gaseous HfOF2, name: difluorooxohafnium; ωB97M-V//ωB97X-D3(BJ); Hf 6s character of the excess-electron orbital in the relaxed anion: 49 %; Hf 5d character of the excess-electron orbital in the relaxed anion: 29 %; share of the attached electron's orbital in the relaxed anion not accounted for by the isolated atoms' occupied shells: 19 %; root-mean-square radius of the excess electron's orbital at the optimized anion geometry: 1.9 Å
gaseous HfO(OH)2, name: dihydroxooxohafnium; ωB97M-V//ωB97X-D3(BJ); Hf 6s character of the excess-electron orbital in the relaxed anion: 47 %; Hf 5d character of the excess-electron orbital in the relaxed anion: 27 %; share of the attached electron's orbital in the relaxed anion not accounted for by the isolated atoms' occupied shells: 22 %; root-mean-square radius of the excess electron's orbital at the optimized anion geometry: 2.1 Å
gaseous Hf(O)H, name: hydridooxohafnium; ωB97M-V//ωB97X-D3(BJ); Hf 6s character of the excess-electron orbital in the relaxed anion: 54 %; Hf 5d character of the excess-electron orbital in the relaxed anion: 21 %; H 1s character of the excess-electron orbital in the relaxed anion: 8 %; share of the attached electron's orbital in the relaxed anion not accounted for by the isolated atoms' occupied shells: 15 %; root-mean-square radius of the excess electron's orbital at the optimized anion geometry: 2.2 Å